Simulation summary

Calculations on an O atom (bonded to 1 In, 1 Ga and 1 Zn; 3.11 Å from the defect) at interstitial H (charge -1; as H on metal; nearest metals In at 1.8 Å, In at 1.9 Å, Ga at 3.1 Å, Ga at 3.2 Å and Zn at 3.4 Å) in glassy InGaZnO₄ with HSE06 on r2SCAN geometries (remark: such values missed their lab check; a learned potential made the glass; usually not the lowest form at this charge; includes a lasting rearrangement of the glass) yield a ¹⁷O quadrupolar coupling constant C_Q of 5.23 MHz.